DFT results

tetragonal CuNiMg$_{2}$ [P4/mmm, No. 123]; r2SCAN meta-GGA; basal-plane resistivity due to electron-phonon scattering at 300 K 5.717 micro-ohm cm; 300 K lattice-scattering resistivity along c 5.985 micro-ohm cm; λ$_{e}$-ph 0.217; mean free path l$_{e}$ of conduction electrons at 300 K 16.48 nm